Au-Ag-In compound Au6AgIn2, (100) thin film, about 9 Å thick; HSE06 hybrid DFT; work function φ 4.39 eV
Au-In-Bi compound Au3In4Bi3 (#156), Cu substituting for Au (next to 3 Au and 4 In), 1 in 9; r2SCAN meta-GGA; electronic density of states near the Fermi level (within about 0.4 eV) 0.399 states/eV per atom
ordered In0.25Al0.75As0.375Sb0.625 (#160), neutral As-on-Sb antisite (site 3 of 5), 48-atom cell, from the pure elements; DFT (PBEsol); defect formation energy -0.46 eV
chromium titanium selenide Cr4TiSe8 (#164), Bi substituting for Se (4-fold site), 1 in 16; r2SCAN meta-GGA; unit-cell parameter a 7.312 Å; lattice parameter c 5.960 Å; average bond length at the dopant site (4 nearest neighbors) 2.906 Å; atomic volume change ΔΩ/Ω_0 1.249 %
GeBi2Te4 (#166), Ti substituting for Bi, 1 in 8; TASK; total spin magnetic moment of the cell 1 μB; highest spin magnetic moment among all atomic sites 0.974 μB
SnGeTe (P21/m); HSE06 hybrid DFT; electronic density of states near the Fermi level (within about 0.4 eV) 0.155 states/eV per atom
potassium scandium titanium oxide KScTi2O6 (#15), (001) surface plane, 8.8 Å film; r2SCAN meta-GGA; surface formation energy 0.82 J m⁻²
Na2Lu2S3O (#5); r2SCAN meta-GGA (remark: doubtful: the cell's symmetry or starting geometry may have kept it from a lower structure); cell volume per atom 19.2 Å3/atom